Simulation summary

Within r2SCAN meta-GGA, a (11-21)-oriented surface of titanium niobium beryllium boride TiNb3Be2B6 in P6/mmm, no. 191 is found to have a surface energy γ of 3.21 J m-2.